Computed values

compound  case  functional  remark  passivation reaction energy (negative if exothermic) exchanging atoms with Cl2 molecules (Fermi level at mid-gap of amorphous InGaZnO4) [eV]  passivation reaction energy (negative if exothermic) from HCl, releasing 1/2 H2 (Fermi level at mid-gap of amorphous InGaZnO4) [eV]
an O vacancy with added Cl near the interface of amorphous SiO2 on amorphous InGaZnO4  0.3 Å into the amorphous SiO2 from interface 1  r2SCAN  one site in one model; a nearby site is lower; a lower state of another sort isn't counted; not checked against measurements  -1.23  -0.27